Simulation summary

Crystal; Space group; System; Functional; Remark; Result
a-HfO2 with an OH site density of 6.7 sites/nm²; -; "reaction O-H* + Hf(MeCp)2Me(OMe) → O-Hf(MeCp)2(OMe)* + CH4 (Hf(MeCp)2Me(OMe) = methoxo(methyl)bis(methylcyclopentadienyl)hafnium) at a full inhibitor layer of butylphosphonic acid (bound by BuPO3H2 + OH* → PC4H10O3* + H2O; 3.3 per nm²), less one molecule per cell,, surface cell area 1.19 nm², p = 10 Pa"; transition-state theory on HSE06-D3(BJ)//r2SCAN+rVV10; "not checked against measurements; a product has no bond to the surface, and might desorb; a surface atom is drawn up, over an unknown barrier; an unconfirmed saddle; one patch of a glass that a learned potential made; the separated products may be too high; with estimated vibrations"; "log10 of the net rate per site in s⁻¹, ignoring competing reactions (150 °C) 0.0; log10 of the net rate per site in s⁻¹, ignoring competing reactions (250 °C) -0.1; log10 of the net rate per site in s⁻¹, ignoring competing reactions (350 °C) -0.6"
(0001) face of graphite; -; one impact of a neutral 14 eV Ar atom, incidence angle 60° from the surface normal, impact parameters 1.74 and 1.03 Å to two top-layer C atoms, slab at 0 K; r2SCAN molecular dynamics; one trajectory, not a mean; "kinetic energy of the atoms that stay (at the run's end, after 192 fs) 2.51 eV; gain in potential energy (at the run's end, after 192 fs) 1.34 eV; energy carried off by the damping that stands for the surrounding solid (at the run's end, after 192 fs) 0.91 eV"
a parallel bilayer of WSe2 sliding from AbA BcB to AbA CaC stacking; -; under a vertical pressure of 0.5 GPa, sites lettered from the bottom, anions in capitals; LDA; the same calculation in r2SCAN+rVV10 missed its lab check; width of a shear domain wall (Frenkel-Kontorova model) 3.51 nm
CNH(ads) → CN(ads) + H(ads) on ε-TaN(10-11) (N termination); -; -; harmonic transition-state theory on rev-vdW-DF2; "this method missed its lab check on barriers; a much lower path may exist"; "log10 of the forward rate constant in s⁻¹ (200 °C) 2.7; log10 of the forward rate constant in s⁻¹ (300 °C) 4.7; log10 of the forward rate constant in s⁻¹ (400 °C) 6.1; log10 of the backward rate constant in s⁻¹ (300 °C, per site at unit coverages) -2.5"
β-silicon nitride; -; carbon at the silicon position neighboring the hydrogen interstitial, charge state -1, Cs symmetry; RPBE at r2SCAN's lattice; the defect has a further local mode, which wasn't calculated; bond length C-H (at the defect) 1.097 Å
a-SiO2 with an OH site density of 4.1 sites/nm²; -; "reaction [C2H3O2]* + TiCl4 → Cl* + [C2H3O2]TiCl3 at a full inhibitor layer of acetic acid (bound by AcOH + OH* → C2H3O2* + H2O; 3.4 per nm²), less one molecule per cell,, 1.45 nm² surface unit cell"; rev-vdW-DF2//r2SCAN+rVV10; "not checked against measurements; one patch of a glass that a learned potential made; the slab has a lower form"; "reaction energy (from the separated reactants to the adsorbed products) -0.46 eV; reaction energy (from the separated reactants to the separated products) 0.29 eV"
bare Pt(111); -; "reaction Hf(NMe2)4 → C8H23HfN4* + H* (by C-H scission; Hf(NMe2)4 = tetrakis(dimethylamido)hafnium) at a full inhibitor layer of ethanol (bound by EtOH → C2H5O* + ½ H2; 4.2 per nm²), 1.67 nm² cell, gas at 10 Pa"; transition-state theory on rev-vdW-DF2//r2SCAN+rVV10; "not checked against measurements; from a constrained structure, not a true saddle; the reference layer relaxed to a lower form; with estimated vibrations"; "log10 of the reverse rate constant in s⁻¹ (250 °C) 8.3; log10 of the reaction probability per collision (250 °C) -4.8"
bare NiSi(010), in the setting Pnma, whose b is the shortest axis; -; "surface Ni atom (bonded to 4 Si, and to C and Ga of the adsorbate; 0.4 Å above the adsorbate-free surface's top heavy atom) beside intact adsorbed GaEt3, coverage 0.89 per nm²"; RPBE ΔSCF on r2SCAN+rVV10 geometries; "its lab check passed, but had no case like this; the thin slab distorts; the surface is metastable, as it has a lower form; partly dissociated, with a bond stretched by over 18%; its calibration, in a metal, may not carry over; at best metastable, as a reacted form is lower"; core-level Ni 2p3/2 binding energy (from the Fermi level, calibrated to one measured line) 853.16 eV
the gas-phase ion-pair formation e⁻ + AsO2H → AsO2⁺ + H⁻ + e⁻; -; -; B2GP-PLYP-D3(BJ)//ωB97X-D3(BJ); not checked against measurements; thermochemical threshold energy at 0 K 12.62 eV
B13N2; R-3m, #166; -; RPBE//rev-vdW-DF2; "not checked against measurements; has imaginary modes"; formation energy (from α-boron and N₂ gas) -0.15 eV per atom
heavily doped InP (F-43m) with 3.12% substitution of In by Si ([Si] = 6.1×10²⁰ cm⁻³); -; ordered neutral dopants, r2SCAN+rVV10 lattice parameters of the pristine host, spin-orbit coupling neglected; HSE06 on r2SCAN geometries; this method missed its lab check; computed change in the band gap (undoped host with as many electrons in jellium) -0.034 eV
cyclo[CCCHCH(O)CHCH]* → CCHCH(O)CHCHC* on Ru(10-15); -; -; RPBE//rev-vdW-DF2; not checked against measurements; reaction energy (each species adsorbed separately) -0.11 eV
H-terminated Si(110) except at the reaction site; -; reaction H2O(g) → OH* + H* (dissociative adsorption) at two bonded surface atoms (bare Si and bare Si), surface cell area 1.25 nm²; HSE06-D3(BJ)//r2SCAN+rVV10 with a ωB97M-V cluster correction; r2SCAN+rVV10 missed its lab check on barriers; "activation barrier (from the adsorbed state) 0.74 eV; transition-state energy (relative to the separated reactants) -0.23 eV; reverse barrier 2.64 eV"
reaction Al(N(CH3)2)Cl2* → Al(N(CH3)2)Cl* + Cl* on Al-terminated θ-CuAl2(001); -; -; optB88-vdW//rev-vdW-DF2; this method puts whole depositions too far uphill; reaction energy (each species adsorbed separately) -0.05 eV
gas-phase dissociative ionization e⁻ + Mo(allyl)3 → Mo(allyl)2 + allyl⁺ + 2 e⁻; -; -; PBE0-D3(BJ)//ωB97X-D3(BJ); "not checked against measurements; a ground state's spin is unsure"; thermochemical threshold energy at 0 K 10.70 eV
one Re atom on a free-standing trigonal-prismatic (1H) WSe2 monolayer lacking one Se atom in the upper face and the Se atom directly beneath it; -; -; HSE06+rVV10 on r2SCAN+rVV10 geometries; "the same calculation in r2SCAN+rVV10 missed its lab check; a second code binds it more weakly"; "binding energy (at its deepest site, against the free atom, positive if bound) 4.38 eV; energy relative to the free atom (at the transition state for passing through) -3.08 eV"
amorphous InGaZnO4 of low density (5.53 g/cm³); -; "In atom (with a share of the trapped electrons; neighbours O at 2.09, 2.23, 2.31 and 2.42 Å; nearest metal Zn at 2.79 Å; 1.69 Å from the defect) at an O vacancy holding one H (charge -1; as H on metal; the missing O was bonded to 2 In and 1 Zn; nearest metals Zn at 1.7 Å, In at 1.7 Å, In at 2.3 Å, Zn at 3.2 Å and In at 3.3 Å)"; HSE06 on r2SCAN geometries; "such values missed their lab check, which had only other elements; a learned potential made the glass; metals trap two of the electrons, and in HSE06 such forms are almost never as stable as charge +1"; "quadrupole coupling C_Q of ¹¹⁵In -249 MHz; field-gradient asymmetry η 0.58"
non-crystalline In2O3; -; "O atom (neighbours In at 2.03 Å (which has 5 O), In at 2.21 Å (5 O), In at 2.29 Å (6 O), In at 2.29 Å (6 O); 2.66 Å from the defect) at an O vacancy holding one H (charge +1; as H on metal; the missing O was bonded to 4 In; nearest metals In at 1.9 Å, In at 2.2 Å, In at 2.3 Å, In at 2.5 Å and In at 3.7 Å)"; r2SCAN ΔSCF; "not checked against measurements; a learned potential made the glass; without the cell's charged background, about 0.2 eV higher per unit of positive charge"; core-level O 1s binding-energy shift (relative to its element's mean in the defect-free film) 0.55 eV
gaseous Ni(CO)(N2)⁺; -; doublet, cation of: carbonyl(dinitrogen)nickel; ωB97X-D3(BJ); -; "Hirshfeld charge on the Ni atom 0.48 e; Hirshfeld charge on the carbonyl ligand 0.27 e; Hirshfeld charge on the dinitrogen ligand 0.25 e; Hirshfeld spin population on the Ni atom 0.98; Hirshfeld spin population on the carbonyl ligand 0.01; Hirshfeld spin population on the dinitrogen ligand 0.01"
charge-compensated Y/Ga co-doped polar orthorhombic ZrO2 (Pca2_1) with Y on 6.25% and Ga on 6.25% of cation sites and vacancies on 3.12% of O sites; -; σ = 0, Zr28Y2Ga2O62 SQS (one configuration), monodomain, direction 1 = longest axis, direction 3 = +P defined from the fluorite structure; PBEsol; "not checked against measurements; functionals disagree widely"; piezoelectric constant e33 -1.61 C/m²
rhombohedral germanium telluride; -; zirconium at the germanium position; r2SCAN+rVV10 with HSE06 band edges; "not converged with the cell's size; spin-orbit coupling matters here, and is left out; less sure for a partly filled d or f shell; a charge may not be stable; this method missed its lab check"; "transition level above valence band (+2/+1) 0.41 eV; transition level below conduction band (+2/+1) 0.30 eV"
e⁻ + CHF2CHF2 → [CHF2]⁻ + CHF2 (DEA, gas phase); -; parent molecule: 1,1,2,2-tetrafluoroethane; CCSD(T)//ωB97X-D3(BJ); not checked against measurements; thermochemical threshold energy at 0 K 3.32 eV
a-SiOCN containing 11 at.% H (Si40O40N18C10H14 cell); -; one CO molecule, at one cell's bottleneck, in a ring of 8 Si, 1 C, 2 N and 5 O atoms, centred 2.18 Å from the nearest atom of the undisturbed glass, closest contact C to H 2.36 Å; PBE0-D3(BJ) on r2SCAN+rVV10 geometries; "not checked against measurements; the glass is a bond-switching model; for the intact gas, which may also react with the glass"; "barrier to permeation (highest point of the easiest path through the glass, relative to the free gas) 0.23 eV; barrier to diffusion (highest point of the easiest path through the glass, relative to the lowest site) 0.54 eV"
TiO2 crystallized in the anatase phase; -; stress-free, space group I41/amd, the ideal anatase cell's axes a ≤ b, single domain at 0 K and fixed strain; LDA; the same calculation in r2SCAN+rVV10 missed its lab check; "permittivity between fields of ±1 MV/cm (along b) 53.1; polarization induced by 1 MV/cm (along b) 4.61 μC/cm²; energy density stored at 1 MV/cm (along b) 2.30 J/cm³"
NbNiSi; Pnma, #62; r²SCAN meta-GGA geometry, axes labelled c, a, b from longest to shortest; HSE06 + Boltzmann transport with a constant mean free path; not checked against measurements; "transverse orbital magnetoresistance Δρ/ρ (averaged over three axes, with field times mean free path at 100 T nm) 2.7 %; transverse orbital magnetoresistance Δρ/ρ (averaged over three axes, with field times mean free path at 1000 T nm) 54 %; longitudinal orbital magnetoresistance Δρ/ρ (averaged over three axes, with field times mean free path at 100 T nm) 1.8 %; longitudinal orbital magnetoresistance Δρ/ρ (averaged over three axes, with field times mean free path at 1000 T nm) 29 %"
Ge (germanium); Fd-3m, #227; Ga_Ge at the 30° Shockley partial, Burgers vector 1/6⟨112⟩, line along ⟨110⟩, glide plane (111), core structure: glide set, with its core atoms paired along the line, one defect per 16.1 Å of line; HSE06 on r2SCAN geometries; "not checked against measurements; an electronic state is unsure"; "most stable charge state (at the core, Fermi level at mid-gap) -1 e; most stable charge state (in the bulk, Fermi level at mid-gap) -1 e"
Mo (molybdenum); Im-3m, #229; nitrogen interstitial; PBEsol; not checked against measurements; formation energy relative to that of N's most stable site 0.00 eV
wurtzite AlN alloyed with Sc at 50% of the cation sites; -; zero external stress, random alloy modelled by one Al24Sc24N48 SQS, no domain walls; HSE06; -; "elastic constant C11 289 GPa; elastic constant C12 163 GPa; elastic constant C13 141 GPa; elastic constant C33 121 GPa; elastic constant C44 119 GPa"
formation of [MoO3F(OH)]²⁻ from [MoO4]²⁻ and HF in aqueous solution; -; -; ωB97M-V/SMD//B3LYP-D4 with no outer waters; not checked against measurements, and ωB97M-V/SMD's mean absolute error on binding constants is 8.1 log units; "log10 of the equilibrium constant at 25 °C 2.0; standard Gibbs energy of reaction at 25 °C -11.5 kJ/mol"
4H-SiC; P63mc; N on C's site next to a vacancy of Si, 4H polytype, charge -1, Cs symmetry; RPBE at r2SCAN's lattice; -; mean distance from N to 3 Si neighbours (for the defect's N) 1.773 Å
the reaction IrF6(g) + 3 CH3CH2OH(g) → Ir(s) + 3 CH3CHO(g) + 6 HF(g); -; -; CCSD(T) with measured sublimation enthalpies; -; reaction enthalpy at 298 K -5.68 eV
ZrO2:Gd,Ti (antipolar Pbca, Gd = 6.25% of cations, Ti = 3.12% of cations, compensating V_O = 1.56% of O sites); -; unstressed, disorder represented by a single Zr29Gd2TiO63 quasirandom cell; LDA; not checked against measurements; "shortest edge of the pseudocubic cell 5.016 Å; middle edge of the pseudocubic cell 5.035 Å; longest edge of the pseudocubic cell 5.220 Å"